Within r²SCAN, Mn₂FeAl in Fm3̄m, no. 225 (remark: not the ground state) is found to have a net spin moment of 2.07 μB per atom. NaNdO₂ in R3̄m, no. 166 (under 6 GPa pressure) was studied in GGA-PBEsol, where its net spin moment equals 0.75 μB per atom. Within PBEsol+U, Rb₂MgMnF₆ in P4/mmm, no. 123 (remark: not the ground state) is found to have a net spin moment of 0.50 μB per atom. Mg₅MnPt₆ in Immm, no. 71 was studied in optB88-vdW (remark: not the ground state), where its net spin moment equals 0.36 μB per atom. MnFe8Ni3 in Pmmm (at 10 GPa) was studied in WC, where its net spin moment equals 2.08 μB per atom. Within LDA, CoRu₂Ag in P4/mmm, no. 123 (remark: doubtful) is found to have a net spin moment of 0.17 μB per atom. Within LDA, Ca2RuO4 in Cmce (at 8 GPa) is found to have a net spin moment of 0.11 μB per atom. Within r²SCAN, MnFe4Co4Ni in P4mm is found to have a net spin moment of 2.12 μB per atom. VSn₄Te₁₀ in P3̄m1, no. 164 (uniaxial strain ε = -1% along [112̄0]) was studied in rVV10, where its net spin moment equals 0.12 μB per atom. LaNiO₂ in P4/mmm, no. 123 (under 10 GPa pressure) was studied in HSE, where its net spin moment equals 0.24 μB per atom. manganese tribromide (MnBr₃) in R3̄, no. 148 (↑↓↑↓ spin stacking of (0001) planes) was studied in optPBE-vdW, where its net spin moment equals 0.00 μB per atom. Sr₂RuAlO₆ in Fm3̄m, no. 225 was studied in GGA-PBEsol (remark: not the ground state), where its net spin moment equals 0.24 μB per atom. Within LDA, Mn₂AlZn in P4/mmm, no. 123 is found to have a net spin moment of 1.15 μB per atom. VSn₂ in P6₄22, no. 181 was studied in vdW-DF-cx, where its net spin moment equals 0.15 μB per atom. Within GGA-PBEsol, RuCo₅ in P6̄2m, no. 189 is found to have a net spin moment of 0.96 μB per atom. Within LDA, Rh4Au2Ni5 in P-1 (on the lattice of Co2Rh4Ni5) (remark: doubtful) is found to have a net spin moment of 0.00 μB per atom. FeNi5 in P4/mmm was studied in GGA-PBEsol, where its net spin moment equals 0.94 μB per atom. Co4Rh in I4/m was studied in r²SCAN, where its net spin moment equals 1.70 μB per atom. Within r²SCAN, MgVO₃ in Cmcm, no. 63 ((100)-plane biaxial strain: +0.8%) is found to have a net spin moment of 0.20 μB per atom. CuCo₂Sn₂ in Pmma, no. 51 was studied in LDA, where its net spin moment equals 0.00 μB per atom. Within MS2, FeCoNi₂ in Pmm2, no. 25 (applied [001]–[100] shear of +2.25%) is found to have a net spin moment of 1.45 μB per atom. Cr2OTeCl2 in Pmmn (at 1 GPa) was studied in rVV10, where its net spin moment equals 1.04 μB per atom. Within GGA-PBEsol, Ta₃Nb₂CrC₆ in P3m1, no. 156 (uniaxial strain ε = -4.5% along [11̄00]) is found to have a net spin moment of 0.12 μB per atom. Hf2MnCo3 in R-3m (-1% biaxial strain in the (0001) plane) was studied in LDA, where its net spin moment equals 0.28 μB per atom. Within HSE, InMnVF₆ in P312, no. 149 (uniaxial strain ε = -3.6% along [112̄0]) is found to have a net spin moment of 0.78 μB per atom. NdVO3 in Pm-3m was studied in v2-sregTM (remark: doubtful), where its net spin moment equals 0.99 μB per atom. L12 uranium trialuminide (+2.25% strain along [001], no Poisson relaxation) was studied in HSE (remark: not the ground state), where its net spin moment equals 0.71 μB per atom. MnFeCo₃Ni₃ in C2/m, no. 12 (in the MnFePd₃Ni₃ lattice) was studied in r²SCAN, where its net spin moment equals 1.83 μB per atom. Within r²SCAN, VReFe₄ in F4̄3m, no. 216 ((001)-plane biaxial strain: +2%) (remark: doubtful) is found to have a net spin moment of 1.64 μB per atom. Within HSE, NpCuPO in P4/nmm, no. 129 is found to have a net spin moment of 0.75 μB per atom. Within GGA-PBEsol, a two-dimensional (2D) nanosheet of gadolinium iodide (GdI₃) is found to have a net spin moment of 1.75 μB per atom. Within GGA-PBEsol, Fe₆InSn in P4/mmm, no. 123 is found to have a net spin moment of 1.61 μB per atom.